{"compound": "CdSO₄·H₂O", "space_group": "P2₁/c, No. 14", "system": "In_Cd center", "method": "r2SCAN with HSE06 band edges", "emission width at 300 K (hole capture at charge -1) [eV]": 0.84}
{"compound": "Cu₂AgPS₄", "space_group": "I-42m, No. 121", "system": "F_S center", "method": "HSE06", "transition level above valence band (+1/-1) [eV]": 1.26, "transition level below conduction band (+1/-1) [eV]": 1.28}
{"compound": "barium tantalum oxide Ba₅Ta₄O₁₅", "space_group": "P-3m1, No. 164", "system": "Vac_Ba center, 1a (0, 0, 0)", "method": "r2SCAN with HSE06 band edges", "zero phonon line (electron capture at charge -1) [eV]": 3.54, "relaxation energy (electron capture at charge -1) [eV]": 1.31, "mean phonon energy (electron capture at charge -1) [meV]": 47, "lower bound on the Huang Rhys factor (electron capture at charge -1)": 27.7, "classical barrier to nonradiative capture (electron capture at charge -1) [eV]": 0.95, "emission peak if radiative (electron capture at charge -1) [eV]": 2.23}
{"compound": "rock-salt BaTe", "space_group": "Fm-3m, No. 225", "system": "Vac_Ba center", "method": "r2SCAN+rVV10 with HSE06 band edges", "transition level above valence band (-1/-2) [eV]": 0.77, "transition level below conduction band (-1/-2) [eV]": 1.54}
{"compound": "Cu2O", "space_group": "Pn-3m", "system": "interstitial O", "method": "HSE06", "transition level above valence band (-1/-2) [eV]": 1.96, "transition level below conduction band (-1/-2) [eV]": 0.07}
{"compound": "(10-11)-oriented ordered Zr₀.₅Ti₀.₅N surface", "space_group": "R-3m, No. 166", "system": "outermost layer Zr, subsurface N and, on the other side, outermost layer N, subsurface Ti", "method": "r²SCAN", "mean surface energy [J/m²]": 2.42, "mean tensile surface stress averaged over directions [N/m]": 0.2}
{"compound": "Ba2AgSi3", "space_group": "Fddd", "system": "Si vacancy, site 32h at 0.11 0.3 0.88", "method": "r2SCAN with HSE06 band edges", "remark": "further charges may be stable", "unpaired electrons (charge +1)": 1, "unpaired electrons (charge 0)": 0.00}
{"compound": "barium selenide BaSe₂", "space_group": "C2/c, No. 15", "system": "As_Se center", "method": "r2SCAN+rVV10 with HSE06 band edges", "zero phonon line (hole capture at charge -1) [eV]": 1.15, "relaxation energy (hole capture at charge -1) [eV]": 0.41, "mean phonon energy (hole capture at charge -1) [meV]": 17, "lower bound on the Huang Rhys factor (hole capture at charge -1)": 24.2, "classical barrier to nonradiative capture (hole capture at charge -1) [eV]": 0.34, "emission peak if radiative (hole capture at charge -1) [eV]": 0.74}